First-principles data

HISS gives the (100) surface of Sc4SbTe3 (I4/mmm) (8.7 Å film) (remark: doubtful: it includes the strain energy of another functional's geometry) a specific surface energy of 0.41 J m⁻².